## reaction Pt(acac)2(g) + 2 BH3(g) → Pt(s) + 2 BH2OC(CH3)(CHC(CH3)(O))(g) + H2(g), acac: acetylacetonate
ωB97M-V with measured sublimation enthalpies results
remark: this method missed its lab check
ΔH(298 K) of reaction: -5.49 eV

## a-InGaO (In:Ga = 3:1), O atom (bonded to 4 In at 2.14 to 2.33 Å), sample 8, generated by quenching, no defect introduced
DFT-r2SCAN results
remark: such values missed their lab check; a learned potential made the glass
¹⁷O quadrupole coupling C_Q (eQV_zz/h): 1.22 MHz
asymmetry parameter η of the electric field gradient tensor: 0.66

## ZrAl [Cmcm], interstitial C next to a vacancy of Zr
RPBE + defect scattering theory results
remark: not checked against measurements; only metastable, as the same atoms are lower as a pair
isotropic average of the dilute-limit defect resistivity per at.%: 51.8 μΩ cm per at.%

## C [Fd$\bar{3}$m], zirconium on a lattice site ($\mathrm{Zr_{C}}$), lowest-energy configuration for each charge state
DFT-HSE06 results
thermodynamic transition level ε(+1/0) relative to the valence band maximum at a hydrostatic volumetric strain of -1.5%: 0.475 eV
thermodynamic transition level ε(+1/0) relative to the valence band maximum at a hydrostatic volumetric strain of +1.5%: 0.461 eV
defect level (+1/0) above E$_v$ with -2% biaxial strain in the (001) plane, in the energetically preferred orientation: 0.414 eV
defect level (+1/0) above E$_v$ with +2% biaxial strain in the (001) plane, in the energetically preferred orientation: 0.249 eV
ε(+1/0) − E$_{VBM}$ for the lowest-energy orientation under [110] uniaxial stress at -1% strain: 0.456 eV
ε(+1/0) − E$_{VBM}$ for the lowest-energy orientation under [110] uniaxial stress at +1% strain: 0.455 eV

## hydroxylated α-Al$_2$O$_3$(0001) (15.3 bridging OH/nm²), band of the Al-O stretch of O bonded to two Al and Hf (mixed with the bend of CH bonded to two C; one mode per cell) at the reacting site after the step O-H* + Hf(MeCp)2Me(OMe) → O-Hf(MeCp)2(OMe)* + CH4, simulation cell of 1.4 nm²
r²SCAN+rVV10 results
remark: such values missed their lab check in r2SCAN+rVV10; the product may have lower forms
ω$_{harm}$: 744 1/cm

## a-InGaZnO$_4$ obtained at a quenching rate of 3 K ps⁻¹, O atom (bonded to 3 In and 1 Ga at 2.04 to 2.36 Å), sample 6, generated by quenching, no defect introduced
DFT-r2SCAN results
remark: such values missed their lab check; a learned potential made the glass
¹⁷O quadrupole coupling C_Q (eQV_zz/h): 1.33 MHz
asymmetry parameter η of the electric field gradient tensor: 0.66

## amorphous InGaZnO_x (In/Ga/Zn molar ratio 2/1/3), O atom (bonded to 2 In, 1 Ga and 1 Zn; 3.42 Å from the defect) at an O vacancy (charge +2; the missing O was bonded to 2 In and 1 Zn; nearest metals Zn at 2.4 Å, Zn at 2.6 Å, In at 2.7 Å, In at 3.0 Å and In at 3.1 Å)
DFT-r2SCAN results
remark: not checked against measurements; a learned potential made the glass; without the cell's charged background, about 0.2 eV higher per unit of positive charge; with the core hole its sign may differ
O 1s XPS binding energy shift (initial-state approximation) referenced to the mean of all O sites in the defect-free film: 0.17 eV
initial-state ΔBE(O 1s) vs. the same atom without the defect: 0.15 eV

## dissociation of adsorbed Al(CH$_3$)$_2$Cl into adsorbed Al(CH$_3$)Cl and CH$_3$ on the Al/Ir-terminated IrAl(110) surface bearing 9.8 F atoms per nm², A = 1.02 nm²
optB88-vdW//rev-vdW-DF2 results
remark: the same calculation in rev-vdW-DF2 missed its lab check on clean surfaces' barriers; the layer has a lower arrangement that the search missed; the barrier may be too high, as the path starts above the reactants' lowest state; the saddle has no imaginary mode on a rigid slab; the surface itself rearranges; the layer rearranges into a higher form than its reference, and a lower one may exist; the search may have missed a lower arrangement of the layer; may include a further rebuilding of the surface; an earlier saddle may be higher; further bonds break past the saddle
E$_{TS}$ − E(gas-phase reactant): -1.96 eV

## Cu [Fm$\bar{3}$m], unsupported 1.14-nm-thick nanosheet with (110) faces, made, 9 atomic layers thick, top surface covered by an ordered nitrogen overlayer at 5.5 atoms nm⁻²
PBEsol on rescaled r²SCAN geometries results
remark: this method missed its lab check on elements' work functions
electron work function W, mean of the top and bottom sides: 4.73 eV

## Zn$_2$SnO$_4$ (P$_{4122}$) doped to 1.5×10²¹ cm⁻³ with Cl on the O sublattice (3.12% of sites), periodic array of neutral dopants, site beside 3 Zn and 1 Sn, at the undoped r2SCAN lattice, site symmetry 1
DFT-r2SCAN results
remark: the same calculation in HSE06 missed its lab check
Δm*$_{opt}$/m*$_{opt}$ due to SOC (rigid-band undoped host, same electron count): 0.0 %

## GaF$_3$(01$\bar{1}$2) slab at its fivefold-coordinated site, ligand transfer F* + SiCl4 → Cl* + SiFCl3, which hands Cl to a top Ga atom (originally bonded to 5 F), cell area 2.01 nm²
HSE06-D3(BJ)//r²SCAN+rVV10 results
remark: not checked against measurements
energy of the deepest well located, relative to the separated reactants: -1.63 eV
ΔE$_{reaction}$, most strongly bound state found to noninteracting products: 0.88 eV

## distorted cubic TaN(100) without adsorbates, surface Ta atom (bonded to 5 N, and to Pt of the adsorbate; 0.5 Å below the adsorbate-free surface's top heavy atom) beside intact adsorbed Pt(MeCp)Me3, at a coverage of 0.65/nm²
PBEsol ΔSCF on r²SCAN+rVV10 geometries results
remark: its lab check passed, but had no case like this; the thin slab distorts; the surface is metastable, as it has a lower form; partly dissociated, with a bond stretched by over 18%; the slab is probably too thin, so it may be 0.4 eV off; its calibration, in a metal, may not carry over
BE(Ta 4f7/2) relative to the Fermi edge with single-line experimental calibration: 23.92 eV

## [Fe(C$_8$H$_4$O$_4$)(H$_2$O)$_4$]+ in aqueous media, octahedral, sextet, ligand bound by 2 carboxyl O; ligand, in any protonation state: phthalate
ωB97M-V/SMD//B3LYP-D4 with no outer waters results
IAO partial charge of Fe: 1.94 e
intrinsic atomic orbital charge on the phthalate ligand: -1.43 e
mean IAO fragment charge per aquo ligand: 0.12 e
intrinsic atomic orbital (IAO) charge of the most positive hydrogen: 0.449 e
spin density condensed to the iron atom: 4.34

## tetragonal GeO$_2$, complex formed by aluminum substituting for germanium and gallium substituting for germanium ($\mathrm{Al_{Ge}}$–$\mathrm{Ga_{Ge}}$), charge 0, spin 1, about Cs symmetry, nucleus: O with 2 Ge at 1.97 to 2.01 Å and 1 Ga at 2.06 Å, 3.0 Å from the atom with the most spin
DFT-HSE06 results
p contribution to the site's PAW-sphere spin magnetisation: 0.673 electrons

## bare (111)-oriented aluminum surface, C atom (in CO; bonded to O, and to 3 Al of the surface) of the adsorbed product of the step Co(C5H5)(CO)* → Co(C5H5)* + CO* (earlier: CoCp(CO)2 dissociates at its bond to CO), at a coverage of 0.91/nm²
PBEsol ΔSCF on r²SCAN+rVV10 geometries results
remark: its lab check passed, but had no case like this; the product may have lower forms
BE(C 1s) relative to the Fermi edge with single-line experimental calibration: 284.71 eV

## polar orthorhombic HfO$_2$ (space group 29) with cation-site Gd at 6.25% and compensating O vacancies on 1.56% of the O sublattice, film orientation (001), biaxial strain -3%, one Hf$_{30}$Gd$_2$O$_{63}$ SQS, switching path: uniform, polar ↔ spacer layer swap
DFT (LDA) results
remark: not checked against measurements
ferroelectric switching barrier: 61.7 meV per formula unit
energy offset of the reversed-polarization state from the starting state, without dopant migration: 28.7 meV per formula unit
half the switched polarization along c: 59.5 μC/cm²